DFT results

At the PBEsol level, the (11-20) face of rhombohedral BaIrNiCu (space group R3m, no. 160) (film thickness 8.4 Å) shows a WF of 3.53 eV.
According to PBEsol, Co substituting for Ir in IrB (space group Cmcm) (1 in 16) has a substitutional energy of 0.42 eV.
According to r²SCAN, Ca_Ba in tetragonal Ba-122 (space group I4/mmm, no. 139) (1 of 5 replaced) has a DOS within ~0.4 eV of E_F of 0.751 states/eV per atom.
According to PBEsol, orthorhombic Ni4CuRhAl8 (space group Cmmm, no. 65) has a longitudinal sound speed in the polycrystalline material of 5.881 km/s, a S-wave velocity of the polycrystalline material of 3.111 km/s and an elastic-constant Debye temperature T_D of 433.8 K.